First-principles data

formula  space group  system  method  remark  result
monoclinic zirconium dioxide  -  complex formed by the O self-interstitial and a H interstitial, charge 0, spin 1/2, about C1 symmetry, nucleus: Zr with 8 O at 2.06 to 2.31 Å, 2.2 Å from the atom with the most spin  DD-PBE0 on HSE06 geometries  this charge is never the stable one  quadrupole coupling eQVzz/h of ⁹¹Zr 20.2 MHz; net spin on the atom (in its Voronoi cell) -0.008 electrons
ordered Hf0.5Zr0.5O2  Pc  Cu on the Hf site, polar orthorhombic phase, Hf and Zr in alternate (001) planes, charge +2, spin 3/2, about C1 symmetry, nucleus: Zr with 7 O at 2.02 to 2.27 Å, 4.8 Å from the atom with the most spin  DD-PBE0 on HSE06 geometries  not checked against measurements; a lower, rearranged state exists  quadrupole coupling eQVzz/h of ⁹¹Zr -36.8 MHz